First-principles data

Formula; Symmetry; Case; Functional; Remark; Enthalpy of formation [eV/atom]
orthorhombic AuNiSn2; Pmmn; -; SevenNet-l3i5 (machine-learned potential); -; -0.2
tetragonal NiPd4Pt4; I4/mmm; -; HSE06 hybrid DFT; doubtful; -0.1
rhombohedral F3In3O3W; R3; -; r2SCAN meta-GGA; -; -2.0
monoclinic Mg5SrTe6; C2/m; -; r2SCAN meta-GGA; -; -1.1
tetragonal Ag2MgS4Si; I-42m; -; MS0; doubtful: it includes the strain energy of another functional's geometry; -0.7
In2VO5; Cmcm; -; HSE06 hybrid DFT; doubtful: it includes the strain energy of another functional's geometry; -1.9
BaScZn2; P4/mmm; -; r2SCAN meta-GGA; -; -0.2
tetragonal ordered Ta0.25Nb0.75Ru; I4/mmm; -; DFT (PBEsol); -; -0.2
triclinic ordered Zn0.4Cd0.2Hg0.4Se0.4Te0.6; P1; -; PBEsol+D3; doubtful: it includes the strain energy of another functional's geometry; -0.3
tetragonal ordered Zn0.5Cd0.25Hg0.25Se; I-42m; -; SevenNet-0+D3(BJ) (machine-learned potential); -; -0.5
orthorhombic CaInMg; Pnma; -; DFT-LDA; doubtful: it includes the strain energy of another functional's geometry; -0.4
cubic TeTi3; Pm-3n; -; DFT (PBEsol); -; -0.4
tetragonal Ge3PbTe12; I4/mmm; -; PET-MAD-S 1.6 (machine-learned potential); -; 0.0
Y8GaSe4S3; R-3m; -; HSE06 hybrid DFT; -; -1.9
orthorhombic PdTa3; Cmmm; -; r2SCAN+SOC; doubtful: it includes the strain energy of another functional's geometry; -0.2
orthorhombic Rh5V3; Amm2; -; r2SCAN meta-GGA; -; -0.4
monoclinic BBrMg2N2; C2/c; -; r2SCAN meta-GGA; -; -1.3
Ba6IrO2; C2/m; -; r2SCAN meta-GGA; -; -1.3
orthorhombic Co2Ga8Mn; Cmmm; -; PET-OMat-S (machine-learned potential); -; -0.2
rhombohedral ordered GaSe0.5S0.5; R3m; -; r2SCAN+D3(BJ); -; -0.7
VMoAs4; Cm; -; optB86b-vdW; doubtful: it includes the strain energy of another functional's geometry; -0.3
trigonal Cl6NaRb2Rh; P-3m1; -; HSE06 hybrid DFT; -; -1.6
ZrIrCu; Cmcm; -; r2SCAN meta-GGA; -; -0.7
monoclinic O6Pt2Sn; C2/m; sheet, 1 ML; SevenNet-l3i5+D3(BJ) (machine-learned potential); -; -0.7
V4MoSn; Amm2; -; r2SCAN meta-GGA; -; -0.1
Mg4Hf3ZrRh4Ga4; P-43m; -; HSE06 hybrid DFT; doubtful: it includes the strain energy of another functional's geometry; -0.6
orthorhombic GdPd2Si; Pnma; -; r2SCAN meta-GGA; -; -1.0
orthorhombic AgFrS; Cmcm; -; DFT (PBEsol); -; -0.6
monoclinic Fe2Ni6Pd; C2/m; -; HSE06 hybrid DFT; doubtful: it includes the strain energy of another functional's geometry; -0.2
orthorhombic Nb2Si6Ti; C222; -; optB88-vdW; doubtful: it includes the strain energy of another functional's geometry; -0.4
rhombohedral AgAu2Zn; R-3m; -; r2SCAN+SOC; doubtful: it includes the strain energy of another functional's geometry; -0.1
orthorhombic BrCl3Cs2I2Sn; Fmm2; -; HSE06 hybrid DFT; -; -1.4